Computed values

gaseous SiH3F, name: fluorosilane by B2GP-PLYP-D3(BJ)//ωB97X-D3(BJ) → vertical ionization energy 12.70 eV
AlN(0001), with NH2 on three in four of the top Al atoms and NH3 on the rest, surface N atom (bonded to 2 H and Al, and to Al of the adsorbate; donating an H bond to N; level with the adsorbate-free surface's top heavy atom; one of 3 alike) beside intact adsorbed AlCl3, coverage 1.00 per nm² by r²SCAN ΔSCF on r²SCAN+rVV10 geometries (remark: its lab check passed, but had no case like this; the slab has an unscreened polarization field; the slab's own field lowers the top's lines by roughly 0.55 eV against the substrate's) → N 1s binding energy (referenced to the vacuum level of the adsorbate-free surface, calibrated to one measured line) 401.95 eV, N 1s BE shift from the substrate signal 1.25 eV, initial-state contribution to the N 1s core-level shift relative to the substrate peak 0.28 eV
Si0.5Ge0.5(100) (2×1) reconstruction with one F on each atom of the dimers, etch step (*Ge)2(*SiF)GeF → the surface without it + GeF2(g) (GeF2 leaving, with its neighbour's F), lateral cell area of 1.22 nm² by r²SCAN+rVV10 (remark: not checked against measurements; for the first to leave a perfect terrace; one random arrangement of the alloy) → ΔE to the adsorbed final state, prior to desorption 3.72 eV
bare Ru(0001), ordered monolayer of the sulfonic acid C12H26O3S (R-SO3H → RSO3* + ½ H2, R = dodecyl), 3.17 molecules per nm², 1 per cell by rev-vdW-DF2 (remark: this kind of calculation missed its lab check; such tilts were far too large) → chain tilt angle from the surface normal 58 degrees
an O vacancy holding two H in amorphous In-Ga-Zn oxide (In:Ga:Zn = 1:3:6), mean over sites by HSE (remark: a learned potential made the glass; not checked against measurements; the RPA puts such levels lower in energy) → E_CBM - E(2+/0) -0.25 eV, EC − ε(+2/0) after any downhill hop in each charge state -0.17 eV
B2 ScCu (space group Pm-3m) by r²SCAN+SOC (remark: not checked against measurements) → total Fermi surface area, summed over both spins 32.7 Å⁻², average carrier speed at the Fermi level 5.86 ×10⁵ m/s, Fermi-level DOS per atom 0.618 states/(eV atom)
substitutional S on Ru sites at the Σ3 (111)[1-10] STGB in CsCl-structured RuAl, segregant areal density 1.62 nm^-2 by RPBE (remark: not checked against measurements) → segregation energy relative to the equivalent site in bulk RuAl (negative if bound), most stable site -1.17 eV
aqueous cleavage of the Si-Si bond of SiH3-SiH3 (a cluster model of silicon) by HF with acetic acid, explicit solvation by 3 extra waters, 1 molar etchant in preassociated form, direct channel, not via an adduct by r²SCAN-D4/SMD//B3LYP-D4 (remark: this method missed its lab check; the change with temperature is unreliable) → log10 of the per-bond transition state theory rate in s⁻¹ at 80 °C with 1 M preformed etchant complex -3.8
α-quartz SiO2(0001) (9.7 geminal silanols per nm²) with adsorbed HfI4, intact molecule, surface coverage 0.70 nm^-2 by HSE06-D3//r²SCAN+rVV10 (remark: the same calculation in r2SCAN+rVV10 missed its lab check) → Ead (negative values indicate attraction to the surface) -1.10 eV
fluorine-passivated α-Al2O3(0001) with 15.3 fluorine atoms per nm², reaction Al* + 3 F* + 3 CH3OH(g) → Al vacancy + Al(OCH3)3(g) + 3 HF(g) at a top Al atom (originally bonded to 3 O and 3 F), lateral cell area of 1.37 nm² by rev-vdW-DF2//r²SCAN+rVV10 (remark: r2SCAN+rVV10 missed its lab check on which materials etch) → overall reaction energy per removed atom 5.49 eV
antipolar orthorhombic (Pbca) ZrO2 with Fe on 18.8% of the cation sites and compensating vacancies on 4.69% of the O sites, stress-free, one quasi-random Zr26Fe6O61 cell by r²SCAN+rVV10 → V/N_cation 33.11 Å³, M_tot per cell (spin only, FM start) 30 Bohr magnetons
Ni3Si (space group No. 221), interstitial F, in 1 bar HF + 1 bar H2, provided no compound precipitates by r²SCAN (remark: not checked against measurements) → common logarithm of the equilibrium F-to-host atom ratio in solid solution at 100 °C -65.4, common logarithm of the equilibrium F-to-host atom ratio in solid solution at 400 °C -38.3, common logarithm of the equilibrium F-to-host atom ratio in solid solution at 800 °C -25.7
amorphous InGaZnO4 generated with a cooling rate of 270 K/ps, O atom (bonded to 1 In and 2 Ga; 2.62 Å from the defect) at interstitial H (charge +1; as a hydroxyl; nearest metals Zn at 2.5 Å, In at 2.8 Å, In at 2.8 Å, Ga at 3.0 Å and In at 3.1 Å) by r²SCAN (remark: such values missed their lab check; a learned potential made the glass) → ¹⁷O quadrupolar coupling constant C_Q 5.24 MHz, asymmetry parameter η of the electric field gradient tensor 0.47
monoclinic HfO2, pair made of a Sr substitutional on Hf and interstitial H, net magnetization 1 μB (q = 0), 0 μB (q = -1) by DD-r²SCAN (remark: one charge is never the lowest (negative U); from an extrapolated curve; such barriers missed their lab check, and real ones can be far lower) → Marcus barrier for electron capture in charge state 0 2.20 eV
sublimation 1/2 Ga2(C6H14N3)2(Et)4(s) → GaC10H24N3(g), molecular crystal, SG P-1, 1 f.u./primitive cell by rev-vdW-DF2 (remark: this method missed its lab check on differences between like compounds; this functional's sublimation energies depend on the pseudopotentials) → static sublimation energy without vibrational contributions 181.8 kJ mol⁻¹, heat of sublimation at 298 K (approximated as static energy − 2RT) 176.8 kJ mol⁻¹
Y substituting for Hf paired with an O vacancy at the 180° domain wall on (010) in polar orthorhombic (Pca2₁) Hf0.5Zr0.5O2, wall propagation by O passage through the cation plane, tetragonal mode flipped with zero polar-layer shift (local Pbca stacking), (001)-layered cations, total defect charge +1, sites (0, 0, 0) and (0.25, -0.25, 0.25) of the nonpolar prototype cell, 3-fold O site, areal pair density 1/(53 Å²) by r²SCAN+rVV10 (remark: not checked against measurements; uncorrected for its images' field, which can attract the wall) → barrier to the wall stepping through the defect in the more favourable direction 0.907 eV, energy barrier for the domain wall to step through the defect in the harder direction 1.021 eV, highest overall energy barrier for domain-wall motion past the defect in the easier direction 0.989 eV, overall energy barrier for the domain wall to pass the defect, harder direction 1.021 eV
α-Si3N4, interstitial Zn by r²SCAN (remark: the spin is unsure; a lower state may be missing) → no. of unpaired e⁻ (charge +2) 0.0, no. of unpaired e⁻ (charge +1) 1, no. of unpaired e⁻ (charge 0) 0.0, local magnetic moment on the Zn atom in charge state +1, within its PAW sphere 0.40 Bohr magnetons
isolated Cu adatom on Cu(111) with 0.25 ML of W substituted into the surface layer by GGA-PBEsol (remark: the same calculation in r2SCAN+rVV10 missed its lab check on metal adatoms; the added element's arrangement is assumed) → Eb of the adatom relative to the free atom (negative = bound) -3.261 eV
reaction C6H6* → cyclo[CCHCHCHCHCH]* + H* on Si-terminated hexagonal MoSi2(10-11) by optB88-vdW//rev-vdW-DF2 (remark: the same calculation in rev-vdW-DF2 missed its lab check) → activation energy from the adsorbed reactant 1.15 eV, transition-state energy referenced to the vapor-phase reactant 0.55 eV
single gas-phase pair of neutral Sc and As atoms, collision: head-on, energy: CM frame, electronic state: lowest found by scalar-relativistic MP2 (remark: not checked against measurements; less sure, as one determinant describes the pair poorly) → minimum approach distance at an energy of 30 eV 1.304 Å
reaction MoCp(CO)2(NO)* → Mo(cyclo[CCHCHCHCH])(CO)2(NO)* + H* on Mo(110) by harmonic transition-state theory on rev-vdW-DF2 (remark: this method missed its lab check on barriers; it probably has a faster way to split) → log10 of the forward rate constant in s⁻¹ at 200 °C -7.2, log10 of the forward rate constant in s⁻¹ at 300 °C -3.7, log10 of the forward rate constant in s⁻¹ at 400 °C -1.3, log10 of the reactive sticking coefficient at 300 °C 0.0
cubic diamond (C), interstitial Mg by DD-RSH-CAM (remark: the carriers may be the host's own; a lower state may be missing; this method missed its lab check on levels) → photoluminescence linewidth at room temperature for recombination of a conduction-band electron with the defect in charge state +2 0.69 eV
Ir(111) clean surface, reaction Cu(acac)2 → Cu(acac)* + acac* (dissociative adsorption), 1.02 nm² slab cell by RPBE//r²SCAN+rVV10 (remark: r2SCAN+rVV10 missed its lab check on barriers; a higher saddle may lie on the way; a lower path may exist; crowded by its periodic images; the saddle covers only a later part of the step) → activation barrier from the start of the path -0.13 eV, energy of the transition state above the separated reactants 0.41 eV, Ea,rev 0.52 eV, energetic span δE, max(Ej − Ei) with state j after state i 0.54 eV
LuAu2 (space group No. 139), cell and coordinates from the r²SCAN meta-GGA by PBEsol + Boltzmann transport with a constant mean free path (remark: the same calculation in r2SCAN missed its lab check) → single-band carrier concentration at 295 K from the absolute value of the mean RH 13.1 ×10²² cm⁻³, μH/λ at 295 K (mean free path λ in nm) 0.310 cm² V⁻¹ s⁻¹
gaseous Mo(OH)4, name: tetrahydroxomolybdenum by ωB97M-V//ωB97X-D3(BJ) (remark: the singlet is spin-contaminated, so the true gap may differ much) → electronic energy difference (singlet minus triplet) 0.23 eV
amorphous TiO2 with 4.1 OH per nm², MoO2Br2 adsorbed, 1.46 nm² cell, gas at 10 Pa by transition-state theory on ωB97M-V//r²SCAN+rVV10 (remark: not checked against measurements; one patch of a glass that a learned potential made) → log10 of the equilibrium fractional coverage of the molecular (non-dissociated) precursor state at 250 °C, ignoring its reactions -2.2
TiN (space group No. 225), under (001)[100] shear, all other stress components relaxed by r²SCAN → bond distance r_Ti–N (bond with the largest elongation, shear strain 0%) 2.116 Å, bond distance r_Ti–N (bond with the largest elongation, shear strain 1.4%) 2.116 Å, bond distance r_Ti–N (bond with the largest elongation, shear strain 3.5%) 2.118 Å, bond distance r_Ti–N (bond with the largest elongation, shear strain 7%) 2.124 Å, bond distance r_Ti–N (bond with the largest elongation, shear strain 10.5%) 2.134 Å, bond distance r_Ti–N (bond with the largest elongation, shear strain 14%) 2.151 Å
amorphous ternary oxide containing gallium and zinc in a mole ratio of 2 to 1, O atom (bonded to 3 Ga at 1.89 to 1.96 Å), sample 2, generated by quenching, no defect introduced by r²SCAN (remark: such values missed their lab check; a learned potential made the glass) → ¹⁷O quadrupolar coupling constant C_Q 4.36 MHz, asymmetry parameter η of the electric field gradient tensor 0.42
H-covered Al(110) at a coverage of 6.7 H atoms/nm², starting from the clean surface, lateral cell area of 0.90 nm² by r²SCAN+rVV10 (remark: a rebuilt layer, which a real surface needn't reach; from a provisional projection) → pre-modification mean ICOHP of intact back bonds to Al for lifted surface Al coordinated by 5 added H -2.68 eV, mean ICOHP of the surviving back bonds to aluminum after modification, for a lifted surface aluminum atom bonded to 5 of the added hydrogen atoms -0.80 eV
gaseous MnI(CO), name: carbonyliodomanganese by ωB97M-V//ωB97X-D3(BJ) (remark: not checked against measurements; spin-contaminated) → adiabatic electron affinity (EA_a) 1.24 eV
the reaction Al(C2H5)2(dmap)* → Al(C2H5)(dmap)* + C2H5* on Al-terminated θ-CuAl2(001), dmap: 1-dimethylamino-2-propoxide by harmonic transition-state theory on optB88-vdW//rev-vdW-DF2 (remark: the same calculation in rev-vdW-DF2 missed its lab check on barriers; the barrier may be far too high, as the path may not begin at the reactant's lowest pose) → log10 of the forward rate constant in s⁻¹ at 200 °C 2.2, log10 of the forward rate constant in s⁻¹ at 300 °C 4.1, log10 of the forward rate constant in s⁻¹ at 400 °C 5.4, log10 of the reverse rate constant in s⁻¹ at 300 °C, per site at unit coverages 2.0, log10 of the reactive sticking coefficient at 300 °C 0.0
Sc2AlSi2 (space group No. 127), cell and coordinates from the r²SCAN meta-GGA by HSE → average carrier speed at the Fermi level 5.86 ×10⁵ m/s